* nickel gallium sulfide Ni2GaS3 (space group Cc, monoclinic), (010) surface plane, 16.2 Å thick film: DFT-PBEsol computed energy band gap 0.00 eV
* MoPt3 intermetallic (space group I4/mmm, tetragonal), (100) surface plane, 7.7 Å thick film: mBEEF computed energy band gap 0.00 eV